Calculated properties

At the HSE level, RuZnGaAl (F-43m) (remark: doubtful: the cell is unstable against strain in DFT) shows a c11 of 115.1 GPa, a c12 of 177.0 GPa and a c44 of 79.34 GPa.
At the MACE-MPA-0+D3(BJ) (machine-learned potential) level, tetragonal LaBiO2S (I4mm) shows a c11 of 162.4 GPa, a c12 of 46.47 GPa, a c13 of 32.31 GPa, a c33 of 129.9 GPa and a c44 of -40.70 GPa.
According to vdW-DF2, rhombohedral BaSbO3 (R-3) has a c11 of 139.5 GPa, a c12 of 120.1 GPa, a c13 of 69.94 GPa, a c33 of 179.6 GPa and a c44 of 33.19 GPa.
According to GGA-PBEsol, cubic K2LiSb (F-43m) (remark: doubtful: the cell is unstable against strain in DFT) has a c11 of 30.46 GPa, a c12 of 13.28 GPa, a c44 of -5.46 GPa, a G_VRH of 4.91 GPa, a Young's modulus (Voigt–Reuss–Hill average) of 13.62 GPa and a Poisson's ratio (Voigt–Reuss–Hill average) of 0.386.
According to PET-MAD-S 1.6+D3(BJ) (machine-learned potential), tetragonal InCu2PSe4 (I-42m) (remark: doubtful: the cell is unstable against strain in DFT) has a c11 of 70.87 GPa, a c12 of 53.38 GPa, a c13 of 54.04 GPa, a c33 of 71.21 GPa and a c44 of -37.58 GPa.
According to MACE-MPA-0 (machine-learned potential), trigonal Cu2Ga2Ge (P-3m1) (remark: doubtful: the cell is unstable against strain in DFT) has a c11 of 75.58 GPa, a c12 of 77.96 GPa, a c13 of 57.66 GPa, a c33 of 61.08 GPa and a c44 of 2.24 GPa.
According to PET-OMat-S (machine-learned potential), hexagonal Ba2MgCl6 (P-62m) has a c11 of 52.33 GPa, a c12 of 28.38 GPa, a c13 of 24.54 GPa, a c33 of 62.37 GPa and a c44 of -69.76 GPa.
At the PET-OMAD-S (machine-learned potential) level, rhombohedral BaSrPdGa (R3m) shows a c11 of 40.72 GPa, a c12 of 21.50 GPa, a c13 of -0.05 GPa, a c33 of -0.01 GPa and a c44 of -0.02 GPa.
At the GGA-PBEsol level, tetragonal ScNb2Si (P4/mmm) (remark: doubtful: the cell is unstable against strain in DFT) shows a c11 of 164.7 GPa, a c12 of 194.4 GPa, a c13 of 87.77 GPa, a c33 of 237.2 GPa and a c44 of 63.42 GPa.
At the r²SCAN level, rhombohedral Rb2TaNbO6 (R3m) shows a c11 of 227.8 GPa, a c12 of 77.13 GPa, a c13 of 40.41 GPa, a c33 of 231.5 GPa and a c44 of 25.52 GPa.
At the GGA-PBEsol level, trigonal NaLiBe2Bi2 (P-3m1) (remark: doubtful: the cell is unstable against strain in DFT) shows a c11 of 100.6 GPa, a c12 of 23.29 GPa, a c13 of 11.70 GPa, a c33 of 41.87 GPa and a c44 of -2.88 GPa.
At the GGA-PBEsol level, trigonal Mg3ZnSn2O8 (P-3m1) (remark: doubtful: the cell is unstable against strain in DFT) shows a c11 of 147.4 GPa, a c12 of 94.64 GPa, a c13 of 60.43 GPa, a c33 of 298.5 GPa and a c44 of 15.94 GPa.